GGA-PBEsol predicts that Mg4ZrGeO8 (I-4) has a formation energy of -2.6 eV per atom.

SevenNet-l3i5 (machine-learned potential) gives MgZn2O3 (Cm) a formation energy of -1.8 eV per atom.

SevenNet-0+D3(BJ) (machine-learned potential) predicts that cristobalite-type BAsO4 has a formation energy of -1.7 eV per atom.

PET-OMAD-S+D3(BJ) (machine-learned potential) predicts that a sheet of In3Se2S (Cm) (1 layer) has a formation energy of -0.4 eV per atom.

GGA-PBE predicts that antifluorite Li2S has a formation energy of -1.4 eV per atom. As measured, it has a formation enthalpy of -446.6 kJ/mol (298 K).

PET-OMAD-S (machine-learned potential) gives BaCuP (P63/mmc) a formation energy of -0.8 eV per atom.

GGA-PBEsol predicts that BeHg3Zn2S6 (Cm) has a formation energy of -0.5 eV per atom.

PBE+D3(BJ) predicts that a sheet of YBiSSe2 (R3m) (1 layer) has a formation energy of -1.2 eV per atom.